Relaxed structures from a DFT study of Cr on Si's site at the Si core of the 90° Shockley partial in SiC (F-43m)

They can include metastable forms and reference structures, such as a clean host or a free molecule. Learned potentials proposed many of the starting structures, and made any amorphous part.

The defect in the dipole's cell (C288CrSi287, net moment 2 μB), relaxed in r2SCAN:
576
Lattice="15.0888 -15.1411 0.0158 16.9147 15.1411 -0.0209 0 0 12.3218" pbc="T T T"
Si 17.459 -12.285 0.014
C 12.054 -10.416 0.011
C 17.395 -10.398 0.009
Si 13.837 -9.78 0.01
C 8.443 -7.882 0.017
Si 15.608 -7.255 0.005
C 20.927 -5.38 0.004
Si 22.7 -4.785 0.021
Si 6.605 -4.692 0.012
C 22.753 -2.9 0.022
C 27.846 -2.917 0.007
C 6.536 -2.796 0.009
Si 2.878 -2.195 0.013
C 2.622 -0.308 0.035
C 14.29 -0.314 -0.001
Si 0.814 0.321 0.006
Si 6.081 0.371 0.031
C 16.274 2.211 -0.005
C 27.268 2.157 0.005
Si 29.044 2.829 -0.006
Si 12.82 2.899 -0.004
C 18.152 4.734 -0.001
C 23.549 4.683 0.028
C 12.867 4.767 0.002
Si 25.351 5.331 0.005
Si 14.629 5.379 0
Si 19.949 5.355 0.004
C 9.34 7.242 -0.004
C 14.636 7.256 0.004
C 19.967 7.255 0.002
Si 11.104 7.852 0.018
Si 16.401 7.889 -0.001
Si 21.757 7.889 0.007
C 11.082 9.715 0.046
C 16.364 9.776 -0.004
C 21.734 9.793 -0.003
Si 12.828 10.355 0.005
Si 18.129 10.41 -0.007
C 18.034 12.299 -0.014
Si 14.472 12.907 -0.017
Cr 10.958 0.49 0.077
Si 23.544 2.756 0.064
Si 24.523 -2.323 0.169
C 25.057 -0.5 0.606
Si 8.835 0.533 1.232
C 26.591 -0.494 1.316
C 13.053 -12.936 1.547
C 14.739 -10.407 1.549
C 20.031 -10.365 1.533
Si 16.506 -9.772 1.548
C 11.13 -7.888 1.547
C 16.492 -7.885 1.545
C 21.775 -7.879 1.538
Si 12.93 -7.256 1.547
Si 18.262 -7.25 1.543
Si 23.546 -7.292 1.549
C 12.967 -5.355 1.545
C 18.292 -5.369 1.541
C 7.549 -5.299 1.549
Si 20.067 -4.752 1.544
Si 9.366 -4.667 1.512
Si 14.772 -4.73 1.543
C 20.15 -2.868 1.537
C 14.877 -2.837 1.542
C 9.404 -2.74 1.458
Si 11.314 -2.165 1.519
Si 16.695 -2.204 1.535
C 22.172 -0.381 1.487
C 16.935 -0.318 1.522
Si 13.481 0.336 1.544
Si 18.76 0.311 1.495
Si 30.175 0.311 1.512
C 3.261 2.229 1.536
C 13.64 2.223 1.538
C 18.959 2.2 1.526
C 8.424 2.339 1.492
Si 20.793 2.805 1.532
Si 4.981 2.906 1.522
Si 10.181 2.936 1.534
Si 15.421 2.851 1.537
C 15.493 4.737 1.54
C 20.845 4.71 1.542
C 26.244 4.666 1.539
C 10.216 4.794 1.541
Si 6.696 5.405 1.511
Si 11.985 5.379 1.543
Si 17.273 5.368 1.539
C 17.29 7.26 1.54
C 22.667 7.252 1.549
Si 13.747 7.872 1.546
Si 19.071 7.892 1.54
C 13.714 9.749 1.548
C 19.042 9.788 1.536
Si 15.463 10.395 1.536
Si 20.823 10.432 1.536
C 15.372 12.28 1.524
Si 17.111 12.93 1.524
C 16.89 14.821 1.52
Si 14.815 -12.296 1.551
Si 11.132 -9.805 1.552
Si 7.544 -7.232 1.559
C 23.542 -5.444 1.557
Si 25.292 -4.838 1.624
C 3.829 -2.811 1.557
Si 21.924 -2.272 1.552
Si 26.966 -2.329 1.554
Si 5.616 -2.142 1.571
C 5.349 -0.254 1.617
C 11.729 -0.315 1.62
Si 3.487 0.344 1.566
Si 26.269 2.727 1.552
Si 22.653 5.329 1.567
C 11.987 7.243 1.555
C 25.264 -2.995 1.714
C 24.384 2.107 1.656
Si 23.92 0.232 1.868
C 9.077 -0.283 2.941
Si 8.594 -2.107 3.032
C 29.28 -0.336 3.012
Si 21.34 0.269 3.016
Si 27.403 0.264 2.963
Si 7.564 2.96 3.032
C 15.715 -12.927 3.09
Si 17.464 -12.287 3.095
C 12.051 -10.423 3.089
C 17.395 -10.403 3.088
Si 13.835 -9.784 3.088
Si 19.149 -9.759 3.083
C 8.442 -7.885 3.097
C 13.824 -7.889 3.085
C 19.131 -7.887 3.083
Si 15.608 -7.257 3.084
Si 20.895 -7.272 3.08
Si 10.237 -7.233 3.085
C 15.646 -5.367 3.081
C 20.903 -5.415 3.083
C 10.257 -5.306 3.072
Si 22.669 -4.845 3.09
Si 12.081 -4.708 3.084
Si 17.432 -4.735 3.08
Si 6.652 -4.639 3.096
C 22.676 -3.018 3.087
C 27.849 -2.903 3.102
C 12.161 -2.81 3.09
C 17.535 -2.848 3.076
C 6.645 -2.672 3.096
Si 2.869 -2.198 3.09
Si 14.019 -2.191 3.083
Si 19.325 -2.223 3.074
C 2.628 -0.307 3.089
C 14.286 -0.307 3.099
C 19.546 -0.335 3.053
Si 0.825 0.322 3.072
Si 10.842 0.347 3.099
Si 16.098 0.323 3.078
C 11.006 2.238 3.067
C 16.281 2.211 3.074
C 21.657 2.157 3.094
C 27.244 2.163 3.065
C 5.813 2.355 3.078
Si 18.084 2.841 3.07
Si 29.033 2.818 3.061
Si 12.782 2.855 3.075
C 12.843 4.735 3.082
C 18.157 4.735 3.076
C 23.545 4.681 3.128
C 7.574 4.811 3.05
Si 25.352 5.327 3.087
Si 9.339 5.402 3.075
Si 14.616 5.362 3.08
Si 19.955 5.358 3.081
C 14.628 7.244 3.084
C 9.337 7.255 3.082
C 19.976 7.264 3.08
Si 11.106 7.848 3.101
Si 16.395 7.882 3.08
Si 21.771 7.904 3.085
C 11.091 9.7 3.128
C 16.36 9.77 3.076
C 21.762 9.828 3.077
Si 12.827 10.358 3.094
Si 18.125 10.406 3.074
C 18.027 12.296 3.065
Si 14.466 12.916 3.056
Si 6.011 0.507 3.225
Si 23.532 2.757 3.185
Si 24.357 -2.348 3.266
C 23.845 -0.513 3.73
Si 8.094 0.515 4.277
C 22.305 -0.501 4.402
C 26.735 -0.38 4.548
C 13.039 -12.94 4.623
Si 14.809 -12.302 4.629
C 14.735 -10.412 4.629
C 20.027 -10.361 4.635
Si 11.15 -9.783 4.63
Si 16.504 -9.775 4.628
C 11.141 -7.875 4.623
C 16.489 -7.888 4.625
C 21.776 -7.875 4.623
Si 12.936 -7.251 4.624
Si 18.258 -7.255 4.622
Si 23.545 -7.281 4.637
Si 7.543 -7.233 4.637
C 12.973 -5.356 4.618
C 18.287 -5.376 4.622
C 23.544 -5.426 4.644
C 7.549 -5.303 4.634
Si 20.06 -4.766 4.621
Si 9.365 -4.666 4.625
Si 14.776 -4.731 4.62
C 20.136 -2.892 4.618
C 3.807 -2.832 4.626
C 14.884 -2.841 4.616
C 9.401 -2.739 4.624
Si 21.907 -2.328 4.609
Si 26.961 -2.272 4.632
Si 11.294 -2.154 4.647
Si 16.697 -2.204 4.616
Si 5.574 -2.146 4.633
C 16.937 -0.319 4.613
Si 13.431 0.339 4.641
Si 18.741 0.315 4.598
Si 30.155 0.308 4.571
C 3.25 2.229 4.627
C 13.633 2.221 4.617
C 18.947 2.205 4.614
C 8.432 2.326 4.56
Si 15.42 2.846 4.614
Si 20.774 2.819 4.619
Si 26.339 2.806 4.637
Si 4.972 2.912 4.628
Si 10.189 2.907 4.602
C 15.491 4.734 4.619
C 20.839 4.72 4.626
C 26.279 4.711 4.622
C 10.212 4.771 4.61
Si 22.647 5.34 4.649
Si 6.695 5.407 4.599
Si 11.981 5.371 4.625
Si 17.273 5.365 4.617
C 11.986 7.237 4.637
C 17.288 7.255 4.619
C 22.664 7.258 4.63
Si 13.747 7.867 4.626
Si 19.069 7.886 4.62
C 13.716 9.742 4.627
C 19.037 9.779 4.614
Si 15.463 10.396 4.615
Si 20.815 10.421 4.615
C 15.371 12.286 4.602
Si 17.111 12.931 4.603
C 16.891 14.824 4.586
Si 25.301 -4.826 4.683
C 25.279 -2.974 4.739
C 5.161 -0.284 4.689
C 11.574 -0.269 4.692
Si 3.418 0.335 4.651
C 24.557 2.141 4.741
Si 24.989 0.259 4.953
C 7.817 -0.285 5.977
Si 21.513 0.26 6.046
Si 19.337 -2.22 6.15
Si 8.319 -2.139 6.098
C 19.634 -0.337 6.098
C 29.363 -0.34 6.127
Si 16.094 0.322 6.146
Si 27.569 0.263 6.082
C 21.689 2.158 6.136
Si 7.583 2.939 6.109
C 7.575 4.794 6.131
Si 9.341 5.391 6.148
C 18.031 12.298 6.147
Si 14.472 12.907 6.144
C 15.708 -12.928 6.173
Si 17.456 -12.285 6.176
C 12.055 -10.416 6.171
C 17.393 -10.398 6.17
Si 13.837 -9.781 6.17
Si 19.146 -9.741 6.166
C 8.443 -7.882 6.178
C 13.825 -7.886 6.166
C 19.136 -7.868 6.164
Si 15.609 -7.255 6.165
Si 20.905 -7.251 6.163
Si 10.242 -7.243 6.165
C 15.646 -5.365 6.162
C 20.927 -5.378 6.166
C 10.273 -5.331 6.151
Si 22.7 -4.785 6.182
Si 6.601 -4.696 6.173
Si 12.092 -4.719 6.158
Si 17.432 -4.734 6.161
C 22.753 -2.899 6.183
C 27.846 -2.917 6.168
C 6.524 -2.805 6.17
C 12.197 -2.828 6.153
C 17.538 -2.845 6.157
Si 2.875 -2.196 6.175
Si 14.035 -2.198 6.156
C 2.616 -0.309 6.199
C 14.297 -0.315 6.154
Si 0.811 0.321 6.168
Si 6.045 0.361 6.188
C 16.277 2.211 6.155
C 27.268 2.157 6.166
C 5.87 2.257 6.151
C 11.069 2.348 6.152
Si 18.078 2.843 6.152
Si 23.544 2.756 6.225
Si 29.044 2.828 6.155
Si 12.822 2.899 6.157
C 18.152 4.734 6.16
C 23.549 4.682 6.189
C 12.866 4.765 6.164
Si 25.352 5.331 6.165
Si 14.628 5.378 6.161
Si 19.949 5.355 6.164
C 9.338 7.245 6.157
C 14.636 7.255 6.165
C 19.966 7.253 6.163
Si 11.103 7.853 6.179
Si 16.4 7.888 6.16
Si 21.755 7.887 6.168
C 11.081 9.716 6.207
C 16.363 9.775 6.156
C 21.731 9.789 6.158
Si 12.828 10.355 6.166
Si 18.128 10.409 6.154
Si 24.523 -2.323 6.33
Si 10.911 0.502 6.287
C 25.057 -0.499 6.767
Si 8.811 0.51 7.329
C 26.591 -0.493 7.477
C 9.411 -2.734 7.609
C 22.171 -0.381 7.648
C 8.446 2.323 7.631
C 13.053 -12.936 7.709
Si 14.815 -12.297 7.714
C 14.738 -10.408 7.711
C 20.029 -10.366 7.694
Si 11.132 -9.805 7.713
Si 16.506 -9.772 7.71
C 11.131 -7.889 7.707
C 16.491 -7.885 7.706
C 21.774 -7.879 7.699
Si 12.932 -7.258 7.706
Si 23.545 -7.29 7.71
Si 7.545 -7.231 7.72
Si 18.261 -7.25 7.705
C 12.969 -5.359 7.702
C 18.292 -5.368 7.703
C 23.542 -5.443 7.718
C 7.551 -5.298 7.709
Si 20.066 -4.752 7.705
Si 9.369 -4.663 7.669
Si 14.773 -4.731 7.703
C 20.149 -2.868 7.698
C 3.825 -2.814 7.718
C 14.881 -2.838 7.702
Si 21.924 -2.271 7.713
Si 26.966 -2.329 7.715
Si 11.341 -2.156 7.677
Si 16.697 -2.204 7.695
Si 5.61 -2.145 7.732
C 11.76 -0.303 7.721
C 16.94 -0.318 7.68
Si 3.482 0.343 7.731
Si 13.503 0.327 7.709
Si 18.763 0.311 7.655
Si 30.176 0.311 7.674
C 3.259 2.228 7.698
C 13.646 2.219 7.697
C 18.96 2.2 7.686
Si 26.269 2.727 7.713
Si 15.424 2.849 7.698
Si 20.794 2.805 7.692
Si 4.98 2.904 7.682
Si 10.199 2.95 7.682
C 15.494 4.737 7.701
C 20.846 4.71 7.702
C 26.244 4.666 7.7
C 10.218 4.798 7.697
Si 22.654 5.329 7.728
Si 6.694 5.406 7.671
Si 11.988 5.382 7.703
Si 17.274 5.368 7.7
C 11.988 7.244 7.716
C 17.29 7.259 7.701
C 22.667 7.252 7.71
Si 13.747 7.873 7.707
Si 19.071 7.891 7.701
C 13.714 9.75 7.709
C 19.041 9.787 7.697
Si 15.463 10.395 7.697
Si 20.821 10.431 7.697
C 15.372 12.281 7.686
Si 17.111 12.93 7.686
C 16.89 14.821 7.684
Si 25.292 -4.837 7.785
C 5.336 -0.258 7.784
C 24.384 2.107 7.817
C 25.264 -2.994 7.875
Si 23.92 0.232 8.029
C 9.095 -0.277 9.049
Si 27.403 0.264 9.125
Si 13.835 -9.784 9.249
Si 19.149 -9.76 9.244
C 13.824 -7.889 9.246
C 19.131 -7.887 9.244
Si 15.608 -7.257 9.245
Si 20.895 -7.272 9.242
Si 10.237 -7.233 9.244
C 15.646 -5.366 9.243
C 20.903 -5.415 9.245
C 10.258 -5.307 9.23
Si 12.084 -4.714 9.24
Si 17.431 -4.734 9.242
C 22.676 -3.018 9.249
C 12.171 -2.823 9.24
C 17.534 -2.847 9.238
Si 14.026 -2.193 9.243
Si 19.325 -2.222 9.236
Si 8.603 -2.104 9.181
C 19.546 -0.334 9.215
C 29.28 -0.337 9.173
Si 0.827 0.322 9.237
Si 10.871 0.338 9.216
Si 16.109 0.323 9.238
Si 21.34 0.269 9.178
C 11.013 2.235 9.213
C 16.285 2.212 9.235
C 27.244 2.163 9.226
C 5.822 2.35 9.233
Si 18.086 2.841 9.232
Si 29.033 2.818 9.222
Si 12.788 2.854 9.232
Si 7.574 2.953 9.177
C 12.845 4.735 9.241
C 18.159 4.736 9.237
C 7.577 4.806 9.204
Si 25.352 5.327 9.248
Si 9.34 5.404 9.231
Si 14.618 5.363 9.241
Si 19.956 5.358 9.242
C 14.629 7.245 9.244
C 9.337 7.256 9.241
C 19.977 7.265 9.24
Si 16.396 7.883 9.241
Si 21.772 7.905 9.246
C 16.361 9.771 9.237
C 21.764 9.829 9.237
Si 18.125 10.407 9.235
C 18.028 12.296 9.227
Si 14.466 12.916 9.217
C 15.716 -12.927 9.253
Si 17.466 -12.287 9.257
C 12.051 -10.423 9.25
C 17.395 -10.403 9.25
C 8.442 -7.885 9.257
Si 22.669 -4.844 9.252
Si 6.654 -4.638 9.255
C 27.849 -2.903 9.263
C 6.649 -2.67 9.254
Si 2.87 -2.198 9.253
C 2.632 -0.307 9.257
C 14.309 -0.309 9.258
C 21.658 2.157 9.256
Si 23.532 2.757 9.346
C 23.545 4.681 9.289
Si 11.107 7.848 9.261
C 11.091 9.701 9.289
Si 12.827 10.358 9.254
Si 24.357 -2.347 9.427
Si 6.025 0.501 9.382
C 23.845 -0.513 9.892
Si 8.13 0.517 10.415
C 22.304 -0.501 10.564
C 26.734 -0.381 10.709
Si 30.155 0.309 10.733
C 8.43 2.33 10.712
Si 10.182 2.905 10.745
C 16.891 14.824 10.748
C 13.039 -12.939 10.784
Si 14.809 -12.301 10.791
C 14.735 -10.411 10.791
C 20.03 -10.363 10.794
Si 11.15 -9.782 10.791
Si 16.504 -9.775 10.79
C 11.14 -7.875 10.784
C 16.488 -7.888 10.787
C 21.777 -7.878 10.782
Si 12.936 -7.251 10.785
Si 18.258 -7.254 10.784
Si 23.547 -7.282 10.798
Si 7.544 -7.233 10.798
C 12.972 -5.355 10.78
C 18.287 -5.375 10.783
C 23.544 -5.427 10.805
C 7.551 -5.301 10.794
Si 20.06 -4.766 10.783
Si 25.301 -4.826 10.844
Si 9.366 -4.666 10.782
Si 14.775 -4.73 10.782
C 20.135 -2.892 10.78
C 3.813 -2.829 10.787
C 14.883 -2.841 10.781
C 9.405 -2.738 10.777
Si 21.906 -2.328 10.771
Si 26.96 -2.273 10.793
Si 11.3 -2.169 10.791
Si 16.697 -2.204 10.779
Si 5.584 -2.145 10.793
C 11.62 -0.313 10.757
C 16.938 -0.318 10.778
Si 3.433 0.336 10.816
Si 13.445 0.337 10.793
Si 18.741 0.315 10.761
C 3.257 2.229 10.787
C 13.634 2.222 10.777
C 18.947 2.205 10.776
Si 15.421 2.848 10.774
Si 20.774 2.82 10.78
Si 26.339 2.806 10.798
Si 4.981 2.91 10.785
C 15.493 4.736 10.78
C 20.839 4.721 10.787
C 26.279 4.711 10.783
C 10.213 4.773 10.763
Si 22.647 5.341 10.81
Si 6.699 5.403 10.757
Si 11.983 5.371 10.783
Si 17.274 5.366 10.778
C 11.987 7.237 10.797
C 17.29 7.256 10.78
C 22.664 7.259 10.791
Si 13.747 7.867 10.786
Si 19.07 7.887 10.78
C 13.717 9.742 10.788
C 19.039 9.781 10.775
Si 15.463 10.396 10.776
Si 20.818 10.423 10.776
C 15.371 12.286 10.763
Si 17.112 12.931 10.764
C 25.278 -2.974 10.9
C 5.188 -0.281 10.858
C 24.557 2.142 10.902
Si 24.989 0.259 11.114
C 7.898 -0.27 12.146
Si 21.513 0.26 12.208
Si 27.568 0.263 12.243
C 15.71 -12.927 12.333
Si 19.148 -9.742 12.325
C 13.824 -7.885 12.328
C 19.137 -7.869 12.324
Si 20.906 -7.253 12.323
Si 10.241 -7.242 12.326
C 15.645 -5.364 12.325
C 10.271 -5.329 12.313
Si 12.091 -4.718 12.32
Si 17.432 -4.734 12.323
C 12.19 -2.826 12.316
C 17.537 -2.845 12.319
Si 14.029 -2.197 12.32
Si 19.336 -2.22 12.311
Si 8.336 -2.137 12.261
C 19.633 -0.338 12.261
C 29.362 -0.34 12.288
Si 16.09 0.322 12.31
C 21.689 2.158 12.297
C 5.876 2.259 12.312
C 11.051 2.392 12.311
Si 18.077 2.843 12.314
Si 7.586 2.94 12.272
C 7.579 4.794 12.292
Si 9.345 5.387 12.309
